Relaxed structures from a DFT study of interstitial Ni at the Ga core of the Frank partial of vacancy type in GaAs (F-43m)

They can include metastable forms and reference structures, such as a clean host or a free molecule. Learned potentials proposed many of the starting structures, and made any amorphous part.

The defect in the dipole's cell (As308Ga308Ni), relaxed in r2SCAN:
617
Lattice="21.3215 -21.2769 -1.8854 20.0624 21.2769 1.9412 0 0 16.0337" pbc="T T T"
As 23.972 -11.869 0.05
Ga 26.291 -11.033 0.029
As 26.299 -8.573 0.033
Ga 28.542 -7.59 0.013
As 33.076 -7.464 0.034
Ga 7.865 -6.639 0.042
As 28.541 -5.178 0.026
Ga 24.012 -4.535 0.04
As 7.915 -4.17 0.031
Ga 30.605 -3.861 -0.006
As 35.287 -3.739 0.048
Ga 10.278 -3.617 -0.033
Ga 3.354 -2.955 0.029
As 24.07 -2.102 0.012
Ga 26.323 -1.218 0.011
As 3.496 -0.47 0.042
As 37.719 -0.356 0.044
As 19.105 -18.341 0.09
Ga 21.492 -17.577 0.093
As 21.584 -15.114 0.072
Ga 23.941 -14.333 0.06
Ga 16.947 -14.099 0.076
As 17.002 -11.635 0.069
Ga 19.348 -10.947 0.064
Ga 12.429 -10.403 0.076
As 19.381 -8.498 0.062
As 12.445 -7.949 0.088
Ga 21.703 -7.752 0.052
Ga 14.814 -7.391 0.058
Ga 35.277 -6.266 0.051
As 21.713 -5.308 0.052
As 14.847 -4.959 0.06
Ga 17.193 -4.329 0.065
Ga 37.643 -2.853 0.053
As 17.244 -1.911 0.088
Ga 29.574 -1.712 0.088
Ga 19.557 -1.173 0.065
Ga 12.701 -0.596 0.094
Ga 14.953 2.114 0.216
As 12.599 1.735 0.871
Ga 9.473 7.569 1.787
As 27.783 -1.867 1.889
As 7.359 6.185 1.939
As 14.094 7.65 1.924
As 9.534 10.027 1.879
As 16.308 11.024 1.949
Ga 11.689 11.327 1.914
Ga 27.459 -14.287 2.034
As 27.475 -11.784 2.04
Ga 29.687 -10.617 2.016
As 29.761 -8.153 2.034
Ga 25.163 -7.746 2.037
Ga 31.899 -6.787 2.04
As 25.184 -5.286 2.036
Ga 27.45 -4.323 2.03
As 31.9 -4.28 2.031
As 4.505 -3.834 2.031
Ga 6.894 -3.165 2.033
Ga 34.062 -2.943 2.047
Ga 22.989 -1.241 2.025
As 7.172 -0.652 2.022
As 34.085 -0.312 2.03
Ga 4.812 0.319 2.02
Ga 31.902 0.986 1.997
As 22.955 1.184 2.027
Ga 25.249 1.963 1.983
As 4.968 2.82 2.01
As 32.161 3.474 2.018
Ga 7.375 3.608 2.017
Ga 34.543 4.033 2.021
As 25.293 4.368 2.015
As 18.536 4.524 2.042
Ga 27.643 4.921 2.014
Ga 20.823 5.306 2.022
As 34.653 6.52 2.011
As 27.723 7.356 2.004
As 20.844 7.744 1.991
Ga 30.101 7.864 2.006
Ga 23.158 8.483 1.996
Ga 16.337 8.582 1.962
As 30.123 10.321 1.998
As 23.187 10.926 1.982
Ga 25.527 11.606 1.988
Ga 18.613 11.866 1.963
As 25.563 14.053 1.977
As 18.638 14.322 1.954
Ga 20.977 15.106 1.965
As 21.046 17.565 1.958
As 22.68 -18.405 2.101
Ga 17.937 -17.489 2.093
As 25.118 -15.145 2.066
As 18.064 -15.009 2.08
Ga 20.425 -14.273 2.077
As 20.484 -11.809 2.067
As 13.547 -11.335 2.069
Ga 22.821 -11.036 2.056
Ga 15.899 -10.716 2.072
As 22.852 -8.575 2.052
As 15.923 -8.265 2.073
As 8.959 -7.566 2.054
Ga 18.271 -7.623 2.066
Ga 11.309 -6.963 2.063
As 18.296 -5.186 2.07
As 11.324 -4.48 2.068
Ga 20.61 -4.455 2.057
Ga 13.733 -4.115 2.065
As 20.686 -2.018 2.062
As 13.706 -1.72 2.074
Ga 16.082 -1.077 2.079
Ga 38.95 0.455 2.05
As 16.255 1.314 2.091
Ga 18.521 2.095 2.06
Ga 13.994 5.257 2.127
As 11.57 4.742 2.538
Ni 28.23 -0.127 3.392
As 12.744 1.496 3.386
As 10.849 6.881 3.662
Ga 12.898 8.274 3.905
As 12.895 10.705 3.924
As 15.151 14.247 3.944
As 17.505 17.599 3.948
As 19.969 20.878 3.948
Ga 26.276 -11.035 4.044
As 26.283 -8.574 4.046
As 12.449 -7.936 4.044
Ga 28.511 -7.566 4.025
As 33.08 -7.476 4.042
As 28.499 -5.162 4.05
Ga 24.024 -4.558 4.044
Ga 3.354 -2.958 4.027
As 24.093 -2.121 4.038
As 3.501 -0.474 3.999
Ga 1.162 0.398 3.995
As 30.56 0.484 4.003
Ga 35.356 0.516 4.035
As 26.311 1.192 4.033
Ga 21.858 2.024 4.048
Ga 15.04 2.109 4.026
As 8.553 2.614 4.045
As 35.617 3.049 4.031
Ga 3.749 3.654 3.995
As 28.736 4.109 4.037
As 21.911 4.456 4.035
Ga 31.124 4.477 4.033
Ga 24.217 5.193 4.04
Ga 17.431 5.346 4.044
As 31.21 6.936 4.015
Ga 33.574 7.481 4.017
As 24.272 7.623 4.001
As 17.439 7.779 3.986
Ga 26.611 8.276 3.986
Ga 19.734 8.587 3.996
As 26.642 10.71 3.985
As 19.749 11.035 3.974
Ga 29.016 11.251 3.999
Ga 15.132 11.769 3.952
Ga 22.075 11.799 3.982
As 22.12 14.255 3.972
Ga 24.474 14.97 3.982
Ga 17.468 15.129 3.956
Ga 19.873 18.401 3.957
As 19.107 -18.343 4.101
Ga 21.493 -17.582 4.106
As 21.581 -15.118 4.084
Ga 23.937 -14.339 4.074
Ga 16.945 -14.104 4.081
As 23.963 -11.874 4.063
As 17.003 -11.639 4.074
Ga 19.349 -10.949 4.071
Ga 12.437 -10.39 4.059
As 19.383 -8.499 4.068
Ga 21.706 -7.755 4.058
Ga 14.814 -7.37 4.083
Ga 7.858 -6.635 4.058
Ga 35.278 -6.267 4.058
As 21.717 -5.31 4.058
As 14.84 -4.933 4.093
Ga 17.191 -4.325 4.075
As 7.9 -4.163 4.062
Ga 30.598 -3.926 4.057
As 35.287 -3.739 4.05
Ga 37.641 -2.85 4.063
As 17.245 -1.907 4.065
Ga 19.557 -1.166 4.054
Ga 12.707 -0.789 4.133
As 37.707 -0.353 4.053
Ga 8.246 0.112 4.146
As 19.56 1.265 4.091
As 15.17 4.501 4.087
Ga 10.268 -3.642 4.175
Ga 29.637 -1.76 4.213
Ga 26.312 -1.218 4.234
Ga 11.028 3.088 4.252
As 10.351 -1.223 4.814
Ga 28.597 1.843 4.848
Ga 9.558 7.329 5.786
As 9.598 9.877 5.832
As 7.347 6.148 5.9
As 13.994 7.52 5.938
Ga 11.689 11.305 5.925
Ga 27.493 -14.309 6.047
As 27.489 -11.802 6.036
Ga 29.716 -10.665 5.956
As 29.771 -8.187 6.002
Ga 31.905 -6.811 6.05
As 4.47 -3.849 6.04
As 34.098 -0.33 6.038
Ga 4.665 0.34 6.029
As 22.956 1.173 6.045
As 4.952 2.822 5.999
As 32.156 3.432 6.036
Ga 7.375 3.601 6.017
Ga 34.532 4.027 6.036
As 25.343 4.363 6.036
Ga 27.679 5.065 6.02
Ga 20.807 5.296 6.041
As 34.65 6.514 6.025
As 27.713 7.461 6.011
As 20.857 7.737 5.997
Ga 30.109 7.886 6.014
Ga 16.249 8.514 5.979
Ga 23.168 8.484 6.002
As 30.133 10.339 6.006
As 23.189 10.925 5.988
As 16.283 10.978 5.961
Ga 25.533 11.586 5.995
Ga 18.591 11.844 5.974
As 25.562 14.039 5.989
As 18.628 14.307 5.963
Ga 20.97 15.098 5.971
As 21.044 17.56 5.961
As 22.691 -18.405 6.113
Ga 17.935 -17.49 6.101
As 25.136 -15.147 6.075
As 18.058 -15.01 6.089
Ga 20.418 -14.277 6.085
As 20.476 -11.814 6.077
As 13.537 -11.314 6.077
Ga 22.81 -11.045 6.067
Ga 15.899 -10.728 6.078
As 22.837 -8.588 6.065
As 15.926 -8.284 6.075
Ga 25.146 -7.771 6.055
As 8.973 -7.572 6.06
Ga 18.27 -7.627 6.074
Ga 11.358 -7.091 6.076
As 25.142 -5.323 6.062
As 18.295 -5.192 6.075
As 11.411 -4.664 6.082
Ga 20.609 -4.459 6.064
Ga 27.4 -4.414 6.082
As 31.919 -4.308 6.063
Ga 13.746 -4.012 6.099
Ga 6.836 -3.166 6.063
Ga 34.075 -2.954 6.055
As 20.662 -2.023 6.065
As 27.71 -1.992 6.149
As 13.855 -1.568 6.141
Ga 22.972 -1.256 6.053
Ga 16.204 -1.035 6.085
As 6.923 -0.636 6.083
Ga 38.958 0.453 6.058
Ga 31.903 0.909 6.058
As 16.056 1.367 6.132
Ga 25.231 1.943 6.101
Ga 18.386 2.11 6.078
As 18.507 4.536 6.068
Ga 13.898 5.072 6.073
As 12.107 3.432 6.386
As 10.38 -1.188 7.34
Ga 28.605 1.829 7.311
As 10.704 6.863 7.842
Ga 12.831 8.198 7.935
As 12.877 10.658 7.935
Ga 26.289 -11.042 8.047
Ga 28.548 -7.631 8.034
As 7.915 -4.169 8.047
Ga 30.57 -3.889 8.05
Ga 10.279 -3.617 7.984
Ga 3.355 -2.955 8.045
Ga 8.332 0.209 7.962
Ga 1.16 0.399 8.033
As 19.568 1.259 8.049
As 8.585 2.822 8.045
As 35.616 3.044 8.039
Ga 3.768 3.654 8.004
As 28.734 4.131 8.015
As 21.922 4.453 8.038
Ga 31.124 4.488 8.027
Ga 24.222 5.205 8.022
As 31.209 6.945 8.02
Ga 33.571 7.497 8.024
As 24.268 7.632 8.015
As 17.447 7.78 7.98
Ga 26.61 8.275 8.033
Ga 19.74 8.586 7.99
As 26.639 10.708 8.011
As 19.749 11.033 7.979
Ga 29.011 11.25 8.009
Ga 15.111 11.754 7.957
Ga 22.073 11.795 7.988
As 15.145 14.241 7.951
As 22.112 14.249 7.979
Ga 24.461 14.959 7.986
Ga 17.465 15.127 7.963
As 17.507 17.599 7.955
Ga 19.88 18.403 7.964
As 19.993 20.881 7.955
As 19.105 -18.343 8.106
Ga 21.492 -17.579 8.109
As 21.582 -15.117 8.088
Ga 23.939 -14.338 8.076
Ga 16.945 -14.102 8.093
As 23.969 -11.875 8.067
As 17 -11.636 8.086
Ga 19.346 -10.949 8.081
Ga 12.43 -10.402 8.094
As 26.294 -8.586 8.053
As 19.379 -8.5 8.079
As 12.447 -7.947 8.105
Ga 21.7 -7.756 8.071
As 33.08 -7.473 8.059
Ga 14.815 -7.39 8.075
Ga 7.866 -6.639 8.059
Ga 35.278 -6.266 8.068
As 21.706 -5.311 8.072
As 28.53 -5.226 8.058
As 14.849 -4.959 8.076
Ga 24.005 -4.546 8.066
Ga 17.195 -4.328 8.082
As 35.286 -3.737 8.067
Ga 37.642 -2.851 8.071
As 24.08 -2.111 8.064
As 17.246 -1.91 8.102
Ga 29.541 -1.713 8.112
Ga 26.346 -1.253 8.112
Ga 19.559 -1.171 8.083
Ga 12.7 -0.596 8.108
As 3.497 -0.47 8.058
As 37.703 -0.354 8.061
As 30.52 0.494 8.055
Ga 35.348 0.512 8.052
As 26.401 1.134 8.065
Ga 21.865 2.018 8.05
As 15.112 4.518 8.115
Ga 17.386 5.35 8.077
Ga 14.955 2.115 8.23
Ga 10.729 4.359 8.161
As 12.6 1.735 8.881
Ga 9.472 7.568 9.802
As 14.094 7.649 9.938
As 9.532 10.026 9.892
Ga 11.691 11.319 9.934
Ga 29.69 -10.632 10.036
As 4.506 -3.833 10.048
Ga 6.895 -3.165 10.05
As 7.172 -0.652 10.039
Ga 4.813 0.319 10.036
As 4.968 2.82 10.026
As 32.155 3.475 10.042
Ga 7.374 3.608 10.033
Ga 34.54 4.031 10.041
As 25.298 4.366 10.042
Ga 27.644 4.93 10.042
Ga 20.822 5.307 10.039
As 7.359 6.185 9.954
As 34.65 6.518 10.029
As 27.724 7.363 10.022
As 20.844 7.746 10.007
Ga 30.102 7.869 10.026
Ga 23.156 8.489 10.014
Ga 16.337 8.582 9.978
As 30.124 10.325 10.015
As 23.187 10.93 9.998
As 16.309 11.023 9.965
Ga 25.528 11.607 10.004
Ga 18.613 11.866 9.979
As 25.563 14.054 9.993
As 18.639 14.322 9.97
Ga 20.978 15.106 9.981
As 21.047 17.565 9.973
As 22.679 -18.406 10.118
Ga 17.937 -17.491 10.109
As 25.117 -15.147 10.083
As 18.062 -15.011 10.097
Ga 20.423 -14.277 10.094
Ga 27.459 -14.291 10.052
As 20.48 -11.814 10.084
As 27.474 -11.79 10.058
As 13.547 -11.335 10.087
Ga 22.816 -11.044 10.073
Ga 15.899 -10.716 10.09
As 22.843 -8.586 10.071
As 15.922 -8.266 10.091
As 29.77 -8.172 10.056
Ga 25.154 -7.767 10.059
As 8.959 -7.565 10.071
Ga 18.269 -7.623 10.084
Ga 11.309 -6.963 10.08
Ga 31.901 -6.793 10.061
As 25.156 -5.316 10.062
As 18.294 -5.187 10.088
As 11.324 -4.48 10.085
Ga 20.606 -4.454 10.079
Ga 27.42 -4.395 10.054
As 31.896 -4.282 10.06
Ga 13.733 -4.115 10.081
Ga 34.059 -2.941 10.064
As 20.677 -2.017 10.08
As 27.736 -1.963 10.075
As 13.703 -1.72 10.088
Ga 22.979 -1.246 10.069
Ga 16.079 -1.077 10.093
As 34.065 -0.309 10.055
Ga 38.948 0.455 10.063
Ga 31.874 0.991 10.057
As 22.983 1.182 10.059
As 16.255 1.314 10.105
Ga 25.289 1.96 10.063
Ga 18.52 2.096 10.073
As 18.535 4.525 10.057
Ga 13.994 5.256 10.141
As 11.57 4.743 10.552
As 12.742 1.496 11.398
As 10.848 6.88 11.678
Ga 12.9 8.267 11.922
As 12.898 10.697 11.941
Ga 28.521 -7.586 12.049
Ga 3.355 -2.958 12.044
As 3.502 -0.474 12.015
Ga 1.163 0.397 12.01
Ga 15.037 2.109 12.04
As 35.617 3.046 12.048
Ga 3.748 3.652 12.012
As 31.21 6.94 12.034
Ga 33.574 7.482 12.036
As 24.269 7.631 12.016
As 17.438 7.779 12.002
Ga 26.61 8.279 12.005
Ga 19.733 8.588 12.012
As 26.642 10.712 12.003
As 19.748 11.036 11.991
Ga 29.016 11.253 12.017
Ga 15.133 11.767 11.968
Ga 22.074 11.801 11.999
As 15.154 14.245 11.959
As 22.12 14.257 11.988
Ga 24.474 14.97 11.999
Ga 17.47 15.129 11.972
As 17.509 17.598 11.962
Ga 19.875 18.4 11.972
As 19.968 20.878 11.962
As 19.108 -18.343 12.117
Ga 21.494 -17.582 12.122
As 21.581 -15.119 12.101
Ga 23.937 -14.341 12.091
Ga 16.944 -14.105 12.098
As 23.962 -11.876 12.08
As 17.002 -11.64 12.091
Ga 26.277 -11.039 12.063
Ga 19.348 -10.949 12.089
Ga 12.436 -10.391 12.076
As 26.286 -8.579 12.066
As 19.382 -8.5 12.086
As 12.448 -7.937 12.061
Ga 21.705 -7.754 12.077
As 33.087 -7.487 12.055
Ga 14.812 -7.37 12.1
Ga 7.858 -6.635 12.075
Ga 35.281 -6.27 12.072
As 21.715 -5.309 12.078
As 28.509 -5.189 12.064
As 14.837 -4.934 12.11
Ga 24.016 -4.542 12.069
Ga 17.187 -4.326 12.093
As 7.9 -4.162 12.079
Ga 30.566 -3.882 12.062
As 35.293 -3.741 12.06
Ga 37.646 -2.851 12.075
As 24.101 -2.108 12.064
As 17.234 -1.907 12.08
Ga 29.541 -1.704 12.106
Ga 19.542 -1.164 12.068
Ga 26.371 -1.235 12.085
Ga 12.707 -0.788 12.15
As 37.712 -0.354 12.067
As 30.534 0.496 12.063
Ga 35.361 0.513 12.05
As 26.397 1.149 12.065
As 19.554 1.266 12.104
Ga 21.851 2.025 12.06
As 8.553 2.614 12.062
As 28.736 4.117 12.062
As 15.169 4.501 12.102
As 21.91 4.458 12.05
Ga 31.123 4.482 12.057
Ga 24.215 5.203 12.057
Ga 17.429 5.347 12.06
Ga 10.268 -3.641 12.192
Ga 8.246 0.113 12.164
Ga 11.027 3.089 12.266
As 10.351 -1.222 12.832
Ga 28.612 1.826 12.822
Ga 9.559 7.323 13.805
As 7.347 6.146 13.919
As 9.6 9.87 13.854
Ga 11.692 11.297 13.94
Ga 29.718 -10.665 13.978
As 29.776 -8.187 14.028
Ga 31.907 -6.804 14.049
As 31.927 -4.302 14.041
Ga 4.664 0.34 14.046
Ga 25.213 1.926 14.046
As 4.951 2.822 14.016
As 32.156 3.416 14.045
Ga 7.375 3.6 14.035
As 25.336 4.353 14.039
Ga 27.669 5.062 14.042
As 34.65 6.511 14.042
As 13.995 7.518 13.957
As 27.71 7.459 14.029
As 20.855 7.738 14.013
Ga 30.105 7.885 14.032
Ga 16.249 8.513 13.997
Ga 23.166 8.488 14.018
As 30.132 10.338 14.023
As 23.187 10.928 14.005
As 16.284 10.977 13.978
Ga 25.532 11.587 14.013
Ga 18.592 11.843 13.991
As 25.562 14.04 14.006
As 18.629 14.306 13.979
Ga 20.97 15.098 13.988
As 21.045 17.56 13.978
As 22.691 -18.404 14.131
Ga 17.935 -17.489 14.117
As 25.136 -15.146 14.092
As 18.06 -15.009 14.106
Ga 20.42 -14.275 14.102
Ga 27.494 -14.309 14.065
As 20.479 -11.811 14.094
As 27.49 -11.802 14.055
As 13.536 -11.315 14.093
Ga 22.813 -11.04 14.084
Ga 15.898 -10.729 14.095
As 22.843 -8.582 14.081
As 15.924 -8.285 14.092
Ga 25.152 -7.756 14.07
As 8.972 -7.573 14.077
Ga 18.268 -7.628 14.091
Ga 11.357 -7.092 14.093
As 25.158 -5.306 14.073
As 18.292 -5.194 14.093
As 11.409 -4.664 14.1
Ga 20.605 -4.459 14.081
Ga 27.417 -4.371 14.067
Ga 13.744 -4.012 14.117
As 4.47 -3.848 14.058
Ga 6.836 -3.166 14.08
Ga 34.086 -2.959 14.064
As 20.643 -2.024 14.075
As 27.735 -1.943 14.067
Ga 22.948 -1.254 14.052
Ga 16.201 -1.034 14.104
As 6.923 -0.636 14.1
As 34.131 -0.34 14.06
Ga 38.964 0.452 14.072
Ga 31.941 0.876 14.057
As 22.936 1.174 14.057
As 16.048 1.368 14.147
Ga 18.377 2.111 14.09
Ga 34.528 4.024 14.05
As 18.504 4.536 14.084
Ga 13.898 5.071 14.09
Ga 20.803 5.297 14.055
As 13.852 -1.568 14.159
As 12.106 3.43 14.4
Ga 28.615 1.822 15.296
As 10.38 -1.187 15.358
As 10.705 6.859 15.862
Ga 8.332 0.208 15.979
As 30.543 0.496 16.044
As 26.384 1.162 16.031
Ga 3.768 3.654 16.021
As 28.735 4.12 16.027
Ga 31.126 4.481 16.034
Ga 24.22 5.201 16.025
As 31.21 6.939 16.034
Ga 33.57 7.496 16.039
As 24.267 7.629 16.027
As 17.447 7.779 15.998
Ga 12.832 8.195 15.953
Ga 26.609 8.273 16.05
Ga 19.74 8.585 16.008
As 12.877 10.656 15.953
As 26.638 10.707 16.029
As 19.749 11.032 15.997
Ga 29.01 11.249 16.026
Ga 15.112 11.753 15.973
Ga 22.073 11.794 16.007
As 15.146 14.24 15.968
As 22.111 14.249 15.997
Ga 24.46 14.959 16.004
Ga 17.465 15.127 15.979
As 17.508 17.599 15.97
Ga 19.88 18.403 15.98
As 19.997 20.88 15.971
Ga 1.16 0.4 16.051
Ga 35.371 0.51 16.068
As 19.553 1.258 16.062
Ga 21.843 2.022 16.053
As 8.585 2.821 16.062
As 35.619 3.044 16.053
As 15.111 4.517 16.134
As 21.917 4.455 16.052
Ga 17.385 5.349 16.095
Ga 10.731 4.353 16.179
